DFT (PBEsol) gives YAu₃O₆ (#12) an average volume per atom of 13.9 Å3/atom. DFT-LDA gives TiTaCo₄Ag₂ (#115) an average volume per atom of 12.5 Å3/atom.